compound; space group; system; method; calculated E_g [eV]
Na2ZnSnSe4; I-42m; at p = 1 GPa; GW (G0W0 from r²SCAN); 2.85